Simulation summary

SevenNet-l3i5 (machine-learned potential) run on CaCuFeGe2 (#119), -2.4% (001) biaxial strain (remark: not the ground state) finished: atomic volume = 16.9 A^3/atom
BLYP run on BaYLiTe3 (Cmcm) finished: atomic volume = 34.9 A^3/atom